Simulation summary

compound, symmetry, system, theory, remark, result
orthorhombic Al2Mg, "Cmmm, no. 65", "neutral interstitial B (B_i), 36-atom cell", r²SCAN+rVV10, -, DOS near E_F (about ±0.4 eV) 0.362 states/eV per atom
tetragonal MoWSi4, "P4/mmm, no. 123", "neutral Si antisite on the Mo site (SiMo), 24-atom cell", DFT (r2SCAN), -, DOS near E_F (about ±0.4 eV) 0.253 states/eV per atom
A15 GaMo3, -, "substitutional Al impurity at the Ga site (AlGa), 1 in 8", DFT (r2SCAN), -, DOS near E_F (about ±0.4 eV) 0.421 states/eV per atom
cubic Ni4MgCa, "F-43m, no. 216", "neutral Ni antisite on the Mg site (NiMg), 24-atom cell", DFT-PBE, -, DOS near E_F (about ±0.4 eV) 1.094 states/eV per atom
tetragonal Pd12Co2NiMn, "I4/mmm, no. 139", -, WC, -, DOS near E_F (about ±0.4 eV) 1.254 states/eV per atom; spin polarisation near the Fermi level -43.27 %; largest single-site spin moment (m_max) 3.802 μB
orthorhombic MoRe2O9, "Cmmm, no. 65", "substitutional F impurity at the O site (FO) (site 3 of 4), 11.1% F", revPBE, doubtful, DOS near E_F (about ±0.4 eV) 0.389 states/eV per atom
monoclinic MoTiZrSi6, "P2, no. 3", "substitutional Hf impurity at the Zr site (HfZr), 1 in 4", DFT-PBE, -, DOS near E_F (about ±0.4 eV) 0.293 states/eV per atom
orthorhombic GaAlSr2Ge2, "Pmm2, no. 25", -, DFT (r2SCAN), -, DOS near E_F (about ±0.4 eV) 0.377 states/eV per atom; formation energy referenced to the P-6m2 phases of SrAlGe and SrGaGe 1.874 meV/atom
hexagonal Re2Hf, "P6_3/mmc, no. 194", "neutral Re antisite on the Hf site (ReHf), 36-atom cell", DFT (r2SCAN), -, DOS near E_F (about ±0.4 eV) 0.781 states/eV per atom
trigonal Ga4In2Au3, "P-3m1, no. 164", "substitutional Zn impurity at the Ga site (ZnGa) (10-fold site), 6.25% Zn", DFT-PBEsol, -, DOS near E_F (about ±0.4 eV) 0.327 states/eV per atom
trigonal ZrTiS2Se2, "P-3m1, no. 164", -, DFT (LDA), -, DOS near E_F (about ±0.4 eV) 0.365 states/eV per atom
Hf2Ti2NbN5, R3m, "neutral N vacancy (site 1 of 5), 40-atom cell", DFT-PBEsol, -, DOS near E_F (about ±0.4 eV) 0.371 states/eV per atom
hexagonal Mo7WN8, "P-6m2, no. 187", -, DFT-PBE, -, DOS near E_F (about ±0.4 eV) 0.411 states/eV per atom
orthorhombic Ag2Mg, "Immm, no. 71", "substitutional Cu impurity at the Mg site (CuMg), 1 in 9", DFT (r2SCAN), -, DOS near E_F (about ±0.4 eV) 0.265 states/eV per atom
monoclinic Hf5C2N3, "C2/m, no. 12", "substitutional S impurity at the C site (SC), 1 in 6", DFT-PBEsol, -, DOS near E_F (about ±0.4 eV) 0.254 states/eV per atom
trigonal SnGe5, "P3m1, no. 156", -, DFT (LDA), -, DOS near E_F (about ±0.4 eV) 0.069 states/eV per atom
orthorhombic TiWTa2Si4, "Pmm2, no. 25", "neutral Ta-site vacancy (VTa) (next to 6 Si, 2 Ta and 4 W), 32-atom cell", DFT (r2SCAN), -, DOS near E_F (about ±0.4 eV) 0.500 states/eV per atom
tetragonal GaLi2PTe, "P4/mmm, no. 123", "substitutional Se impurity at the P site (SeP), 1 in 5", PW91, -, DOS near E_F (about ±0.4 eV) 0.224 states/eV per atom
orthorhombic CuNbZrLi, "Pmm2, no. 25", "neutral Zr antisite on the Li site (ZrLi) (next to 2 Cu, 2 Li, 6 Nb and 1 Zr), 32-atom cell", DFT-PBE, -, DOS near E_F (about ±0.4 eV) 0.869 states/eV per atom
NiAs-type CrTe, -, "(11-20)-oriented surface, 8.1 Å film", DFT (LDA), -, DOS near E_F (about ±0.4 eV) 0.787 states/eV per atom; spin polarisation near the Fermi level 24.96 %; largest single-site spin moment (m_max) 3.328 μB
hexagonal WTaS4, "P-6m2, no. 187", "substitutional Sb impurity at the Ta site (SbTa), 1 in 4", r²SCAN+rVV10, doubtful, DOS near E_F (about ±0.4 eV) 0.192 states/eV per atom
trigonal MoWZr2S8, "P3m1, no. 156", -, DFT (LDA), -, DOS near E_F (about ±0.4 eV) 0.159 states/eV per atom
hexagonal MoTaS2Se2, "P-6m2, no. 187", "substitutional W impurity at the Mo site (WMo), 1 in 4", DFT (LDA), -, DOS near E_F (about ±0.4 eV) 0.372 states/eV per atom
hexagonal AlSrGe, "P-6m2, no. 187", "neutral Sr-site vacancy (VSr), 24-atom cell", DFT (r2SCAN), -, DOS near E_F (about ±0.4 eV) 0.276 states/eV per atom